Computed values

Crystal; Space group; System; Method; Highest power factor over relaxation time (300 K) [×10¹⁰ W/(m K² s)]; Highest power factor over relaxation time (600 K) [×10¹⁰ W/(m K² s)]; Highest power factor over relaxation time (900 K) [×10¹⁰ W/(m K² s)]
YTeO₃(NO₃); Cmce, No. 64; valence-band holes; HSE06 + SOC; 5.7; 8.4; 9.0